DFT results

Q: What does HSE06 give for Na2CdInO4 [P2/m]?
A: The max. abs. magnetic moment per O atom (within atomic spheres) is 0.29 Bohr magnetons.

Q: What does HSE06 give for BiCrBr$_{6}$ [C2, #5]?
A: The max. abs. magnetic moment per Cr atom (within atomic spheres) is 2.92 Bohr magnetons.

Task: estimate the HSE06 result for Cr$_{2}$XeF$_{10}$ [P$\bar{1}$, #2].
Answer: max. abs. magnetic moment per Cr atom (within atomic spheres) 1.57 Bohr magnetons

Task: estimate the HSE06 result for MgCoBr$_{4}$ [C2/m, #12].
Answer: max. abs. magnetic moment per Co atom (within atomic spheres) 2.68 Bohr magnetons

Q: What does HSE06 give for UK$_{5}$Br$_{8}$ [I$\bar{4}$]?
A: The max. abs. magnetic moment per U atom (within atomic spheres) is 2.82 Bohr magnetons.

Q: What does HSE06 give for Cs3Pa2O5F2 [I4/mmm]?
A: The max. abs. magnetic moment per Pa atom (within atomic spheres) is 0.77 Bohr magnetons.

Q: What does HSE06 give for CrTiCl$_{6}$ [C2/c, #15]?
A: The max. abs. magnetic moment per Cr atom (within atomic spheres) is 2.77 Bohr magnetons and the max. abs. magnetic moment per Ti atom (within atomic spheres) is 0.82 Bohr magnetons.

Task: estimate the HSE06 result for AgCuF$_{3}$ [P$\bar{1}$, #2].
Answer: max. abs. magnetic moment per Cu atom (within atomic spheres) 0.82 Bohr magnetons